DFT-r2SCAN predicts that B on the S site in rock-salt ScS (Fm-3m) (1/16 substitution) (remark: doubtful) has an energy of substitution of 2.16 eV.
MACE-MPA-0 (machine-learned potential) predicts that P substituting for S (site 2 of 2) in Cu2B2S3Se (C2) (1 in 12) has an energy of substitution of 0.75 eV.
DFT-r2SCAN gives Zn on the In site (site 1 of 2) in In2PbBr6 (R3) (1/8 substitution) an energy of substitution of 1.21 eV.
DFT-PBEsol predicts that Zn on the In site (8-fold site) in La3YIn4 (P4/mmm) (1/16 substitution) has an energy of substitution of 0.56 eV.
DFT (LDA) predicts that Sn on the Sb site in SbSeCl (R-3m) (1/8 substitution) (remark: doubtful: it includes the strain energy of another functional's geometry) has an energy of substitution of -0.09 eV.
DFT-PBEsol predicts that Sb substituting for Si in ZnSiO3 (Ibam) (1 in 12) has an energy of substitution of 5.68 eV.
DFT-r2SCAN gives C substituting for N (next to 3 Nb and 3 V) in Hf2NbVN4 (P3m1) (1 in 16) an energy of substitution of 1.20 eV.
DFT (LDA) gives Cl substituting for S (site 4 of 7) in In8SeS7 (Pm) (1 in 14) (remark: doubtful: it includes the strain energy of another functional's geometry) an energy of substitution of -0.03 eV.
DFT-PBEsol predicts that S on the N site (next to 6 Mo) in TiMo3N4 (P63/mmc) (1/16 substitution) has an energy of substitution of 1.93 eV.
SOGGA predicts that Na on the W site in orthorhombic WP2 (1/12 substitution) (remark: doubtful: it includes the strain energy of another functional's geometry) has an energy of substitution of 3.40 eV.
DFT (LDA) predicts that P on the Te site (site 7 of 8) in Hg10SSeTe8 (P1) (1/16 substitution) (remark: doubtful: it includes the strain energy of another functional's geometry) has an energy of substitution of 0.75 eV.
MACE-MPA-0 (machine-learned potential) predicts that P substituting for C in Sc2ZrAlC (P4/mmm) (1 in 6) has an energy of substitution of 0.36 eV.
DFT-HSE06 gives Hf on the Ti site in Ti2AlSn (P4/mmm) (1/16 substitution) an energy of substitution of 0.21 eV.
DFT-HSE06 predicts that Sb substituting for Te (site 1 of 3) in Mo2V2S5Te3 (P3m1) (1 in 9) (remark: doubtful: it includes the strain energy of another functional's geometry) has an energy of substitution of 0.90 eV.
DFT (LDA) gives Rh on the Zr site (6-fold site) in hexagonal ZrO (P-62m) (1/18 substitution) (remark: doubtful: it includes the strain energy of another functional's geometry) an energy of substitution of 5.33 eV.
HSE06+D3(BJ) gives Zr on the Ti site in TiSn2S2Se4 (P-3m1) (1/4 substitution) (remark: doubtful: it includes the strain energy of another functional's geometry) an energy of substitution of -0.93 eV.
PBEsol+D3(BJ) predicts that Sb on the Te site (next to 3 Hg and 1 Zn) in Hg2Zn2S3Te (Pm) (1/4 substitution) (remark: doubtful: it includes the strain energy of another functional's geometry) has an energy of substitution of 0.71 eV.
DFT-PBEsol gives Bi on the Ca site (site 3 of 3) in Ca3Gd4O9 (R3) (1/6 substitution) an energy of substitution of 4.87 eV.
DFT-PBEsol gives Te on the Cl site in KO2Cl (Cmcm) (1/8 substitution) an energy of substitution of -1.30 eV.
SCAN+rVV10 predicts that Cd on the Al site (site 2 of 2) in InGaAl2P4 (I-4) (1/10 substitution) (remark: doubtful: it includes the strain energy of another functional's geometry) has an energy of substitution of 2.21 eV.
PET-MAD-S 1.6 (machine-learned potential) gives Po on the Te site in AuCuTeSe3 (P21/m) (1/8 substitution) an energy of substitution of 0.45 eV.
r2SCAN+rVV10 predicts that Ti on the Ge site in GeSb2Te4 (R3m) (1/7 substitution) has an energy of substitution of -0.94 eV.
DFT-PBEsol predicts that Hf on the Sc site in Sc2PBi (R-3m) (1/14 substitution) has an energy of substitution of 0.67 eV.
DFT-r2SCAN gives F substituting for O (site 3 of 3) in Rb2LiAsO4 (Cmc21) (1 in 24) (remark: doubtful: the cell isn't fully relaxed) an energy of substitution of 0.12 eV.
rVV10 gives Ge on the Se site in tetradymite-type Sb2SeTe2 (1/7 substitution) an energy of substitution of 1.81 eV.
DFT-HSE06 gives Hf on the Zr site (next to 4 Au, 4 In and 4 Zr) in Zr3Au2In (P4/mmm) (1/12 substitution) an energy of substitution of 0.23 eV.
PET-OMat-S (machine-learned potential) predicts that Y on the Sc site in monoclinic wolframite ScNbO4 (1/4 substitution) has an energy of substitution of -0.29 eV.
SOGGA11 gives Br on the Se site (6-fold site) in Nb3Se4 (P63/m) (1/24 substitution) (remark: doubtful: it includes the strain energy of another functional's geometry) an energy of substitution of 1.52 eV.
DFT-r2SCAN gives Sn on the In site in Cu3Au-type Ni3In (1/8 substitution) (remark: doubtful) an energy of substitution of -0.36 eV.
MACE-MPA-0 (machine-learned potential) gives Pb substituting for Sn in Au5Sn (R32) (1 in 4) an energy of substitution of 0.36 eV.
DFT-r2SCAN predicts that S on the As site (site 1 of 2) in ordered AlAs0.75Sb0.25 (I-42m) (1/15 substitution) has an energy of substitution of 0.55 eV.
r2SCAN+SOC predicts that Ge on the Al site (next to 6 Al, 3 Ta and 3 Zr) in Zr3Ta3Al2C4 (P3m1) (1/6 substitution) has an energy of substitution of -0.27 eV.